Calculated properties

Within PBE, the NV⁻ center in 3C-SiC with three side Ge atoms under (−2, −2, +2)% strain is found to have a photon energy of the ZPL of 1.458 eV, a Huang-Rhys factor S of 1.63 and a z component of the Stark dipole of 1.01 D.